DFT results

| compound | symmetry | case | functional | remark | result | expt. |
|---|---|---|---|---|---|---|
| NH3/Cu2O(111), clean surface | - | non-dissociative adsorption, θ = 0.81 nm⁻² | r²SCAN+rVV10 | - | energy cost of deforming the surface to its adsorbed geometry 0.41 eV; molecular deformation energy on adsorption 0.01 eV; ΔE_int of the deformed adsorbate and slab -2.03 eV; nonlocal dispersion component of E_ads -0.14 eV; change in zero-point vibrational energy on adsorption 0.12 eV; top harmonic vibrational wavenumber of the adsorbate 3531 1/cm | - |
| gaseous GaMe3(PMe3) | - | name: trimethyl(trimethylphosphine)gallium | ωB97X-D3(BJ) | - | center-to-ligand Ga-C separation 2.000 Å; gallium–phosphorus distance 2.449 Å; C-Ga-C bond angle 117 deg; C–Ga–P angle 100 deg | - |
| gaseous Cu(hfac)2 | - | hfac: hexafluoroacetylacetonato | PBE0-D3(BJ) | - | d_Cu-O (central atom-ligand bond) 1.911 Å; IAO partial charge of the central Cu atom 1.30 e; Bader charge of the central Cu atom 1.28 e | - |
| wurtzite Ga0.75Sc0.25N with 4.17% B on the cation sublattice | - | stress-free, single Ga34Sc12B2N48 special quasirandom structure, collective polarization reversal through the hexagonal-BN-like intermediate | r²SCAN+rVV10 | this method missed its lab check; real films switch at far lower fields | theoretical intrinsic coercivity from the steepest slope of the polarization-reversal path, forward 22.6 MV/cm; intrinsic E_c from the steepest slope of the path (backward) 22.9 MV/cm | - |
| single platinum adatom on a bare InP(110) surface | - | - | r²SCAN+rVV10 | this method missed its lab check on metal adatoms; the adatom is metastable, as it's lower once it enters or rearranges the surface | adatom binding energy relative to the free atom (negative = bound) -5.062 eV | - |
| HCl(ads) → Cl(ads) + H(ads) over Rh(111) at 7.9 nm⁻² CO precoverage | - | supercell area of 1.01 nm² | RPBE//rev-vdW-DF2 | the clean surface's value is doubtful | transition-state destabilization relative to the clean surface, both energies referenced to the gas (positive = less stable) 0.58 eV | - |
| monoclinic Hf0.5Zr0.5O2 (P21/c) alloyed with Ge at 6.25% of the metal sites | - | epitaxially strained to the (111) plane of the polar phase at -2% biaxial strain, in its own lowest-energy orientation, single Hf15Zr15Ge2O64 SQS | DFT (LDA) | not checked against measurements; the monoclinic phase is strongly distorted | energy relative to the polar o-phase (Pca2_1) film -17.5 meV per formula unit | - |
| rock-salt hafnium(III) nitride | - | - | r²SCAN+rVV10//rev-vdW-DF2 | not checked against measurements | enthalpy of formation -2.0 eV/atom | formation enthalpy = -88.2 kcal/mol (B1, 298 K) |
| the gas-phase ion-pair formation e⁻ + Mo(NtBu)(OH)2 → Mo(NtBu)(OH)⁺ + OH⁻ + e⁻ | - | - | PBE0-D3(BJ)//ωB97X-D3(BJ) | not checked against measurements; a ground state's spin is unsure | thermochemical onset at 0 K 9.38 eV | - |
| amorphous SiO2 with 4.1 OH per nm² | - | reaction O-H* + Si(nPr)Cl3 → O-Si(nPr)Cl2* + HCl (first ligand exchange), 1.45 nm² cell | transition-state theory on ωB97M-V//r²SCAN+rVV10 with a CCSD(T) cluster correction | r2SCAN+rVV10 missed its lab check on barriers; a higher saddle may lie on the way; one patch of a glass that a learned potential made | log10[k(300 °C)/s⁻¹], starting from the adsorbed state -0.7; log10[k(400 °C)/s⁻¹], starting from the adsorbed state 1.1 | - |
| dissociation step *CHCC(O)CHCCC → *CHCC(O)CHC + *C2 on the (211) facet of Ir | - | - | r²SCAN+rVV10//rev-vdW-DF2 | not checked against measurements | surface reaction energy ΔE, each adsorbate in its own cell -0.88 eV | - |
| a free-standing (111) film of 2 cation layers cut from monoclinic (P21/c) HfO2 | - | bare | PBEsol on r²SCAN+rVV10 geometries | not checked against measurements | surface energy σ (mean of both faces) 1.4 J/m2; energy above the bulk monoclinic (P21/c) polymorph 1039.5 meV per cation; abs. face-to-face vacuum-level offset 0.00 eV | - |
| H-terminated Si(100)-(2×1) with one H per dimer atom | - | reaction Si-H* + AlCl3 → Si-AlCl2* + HCl (ligand exchange on a hydrogen-ended surface), 1.18 nm² supercell | rev-vdW-DF2//r²SCAN+rVV10 | not checked against measurements | energy of adsorption before reaction, with negative values for bound states -0.68 eV; energy of reaction between isolated reactants and isolated products 0.85 eV; E_rxn with the gaseous product still adsorbed, relative to the separated reactants 0.35 eV; desorption energy of the gaseous product 0.50 eV | - |
| orthorhombic nickel monosilicide | Pnma | free-standing 0.8 nm diameter [010] nanowire, modeled as a periodic Ni7Si7 cell of 14 atoms | RPBE on rescaled r²SCAN geometries | not checked against measurements; partly reconstructed from the ideal cut | E − E_bulk per atom at 0 K 0.635 eV/atom; excess energy per unit nominal surface area at 0 K 1.65 J/m2 | - |
| Ga/W co-substituted anatase TiO2 with 2 Ga and 1 W on the Ti sublattice per 8 f.u. | - | most stable configuration found, cell and ions fully relaxed, Cm symmetry | r²SCAN+rVV10 | not checked against measurements | effective coordination number of Ga 5.9; largest deviation of Ga from its ideal lattice site 0.05 Å; average W bond length 1.906 Å; d_min of W bonds 1.878 Å; effective coordination number of W 5.9; largest deviation of W from its ideal lattice site 0.02 Å | - |
| the reaction cyclo[C(CHCH)CHCHCHCHCH]* + O* → cyclo[C(CHCH)CCHCHCHCH]* + OH* on Ru(10-15) | - | - | rev-vdW-DF2 | - | r(C···H) of the scissile bond in the transition structure 1.46 Å; d_TS(H-O), forming bond 1.38 Å; TS imaginary mode frequency with a frozen slab (absolute value) 1693 1/cm; net Bader charge on the adsorbate in the activated complex -1.66 e; ZPE correction to the forward barrier -0.22 eV | - |
| H interstitial in a monoclinic HfO2(010) stack sandwiched between TiN(001) electrodes, with 3.7 more O atoms per nm² | - | host: monoclinic HfO2, distance from electrode surface plane: 10.9 Å at interface 1, defects per unit area: 9.4×10¹³ cm⁻² | DFT (r2SCAN) | one site in one model; includes a wider rearrangement of the stack; only one void was searched; not checked against measurements | E_form (E_F = electrode Fermi level, μ referenced to molecular H2) 1.02 eV | - |
| In-Ga-Zn oxide (amorphous, 3:1:2 metal atomic ratio) | - | In atom (neighbours O at 2.00, 2.08, 2.23, 2.24 and 2.25 Å; nearest metal Zn at 3.13 Å; 2.74 Å from the defect) at interstitial H (charge 0; as H on metal; nearest metals Zn at 1.7 Å, Zn at 1.9 Å, In at 2.7 Å, Ga at 3.1 Å and In at 3.3 Å) | DFT (r2SCAN) | a learned potential made the glass; the structure isn't a minimum in HSE06; this form is never the stable one in HSE06 | s-projected atomic spin population (PAW sphere) -0.002 electrons; p spin population ρ_p inside the atom's PAW sphere -0.002 electrons; d component of the site-projected spin magnetisation (PAW sphere) 0.001 electrons | - |
| the gas-phase reaction Mo(CO)5 + B(OH)(OSiH3)2 → MoH(OB(OSiH3)2)(CO)5 | - | second reactant: a molecular model of boron's hydroxyl; surface modeled: silica | ωB97M-V//ωB97X-D3(BJ) | - | transmission coefficient κ (Eckart tunneling, highest TS, 100 °C) 3; transmission coefficient κ (Eckart tunneling, highest TS, 200 °C) 1.9; transmission coefficient κ (Eckart tunneling, highest TS, 300 °C) 1.6; transmission coefficient κ (Eckart tunneling, highest TS, 400 °C) 1.4 | - |
| V_O defect in the interface region of a-Al2O3 on a-In3GaZn2O8 | - | 3-coordinated site (all Al) in amorphous Al2O3, 4.2 Å away from interface 1 | TASK | one site in one model; one charge is only metastable; not converged with the cell's size; a lower structure may be missing; the same calculation in HSE06 missed its lab check | (+2/+1) charge transition level above the a-In3GaZn2O8 VBM 3.07 eV; (+2/0) charge transition level above the a-In3GaZn2O8 VBM 3.04 eV | - |
| amorphous hydrogenated silicon carbide (a-SiC:H) containing 42 at.% hydrogen (Si40C44H60 model) | - | reaction Si-CH3 + HCl → Si-Cl + CH4 of one molecule with one Si-CH3 bond, at one 1.87 Å bond picked for a low transition state, with the attacked Si bonded to 1 H and 3 C, and the leaving C to 3 H and 1 Si at angles of 107°, 112° and 114° to the bond, with the molecule beside it, before it reacts | r²SCAN+rVV10 | the glass is a bond-switching model | attacked-Si Bader charge 2.71 e; Bader charge q(C) of the leaving atom -0.71 e; QTAIM charge of the molecule's Cl atom -0.31 e; Bader charge of the transferred hydrogen 0.31 e | - |
| the gas-phase dissociative electron attachment e⁻ + Zr(O)H2 → Zr(O)H + H⁻ | - | - | CCSD(T)//ωB97X-D3(BJ) | not checked against measurements; some of this molecule's thresholds have a large triples correction | thermochemical onset at 0 K 2.27 eV | - |
| substrate-free Hf0.5Zr0.5O2 film 6 cation layers thick, cut parallel to the (100) plane of the antipolar Pbca crystal | - | 10.0 x 5.2 x 5.1 Å reference cell for hkl, interleaved Hf and Zr planes, top and bottom surfaces each with 1 H2O adsorbed per 27 Å² cell | one-shot HSE06 on r²SCAN+rVV10 orbitals and geometries | the same calculation in r2SCAN+rVV10 missed its lab check | surface energy σ (mean of both faces, relative to the crystal and free H2O at 0 K) 0.8 J/m2; ΔE per adsorbed H2O with respect to the clean film (negative when adsorption is favored) -1.732 eV | - |
| reaction CHF2CF2⁺(g) → CHF2CF⁺(g) + F(g) | - | parent molecule: 1,1,2,2-tetrafluoroethyl radical | ωB97M-V//ωB97X-D3(BJ) | not checked against measurements | E_diss at 0 K 5.94 eV | - |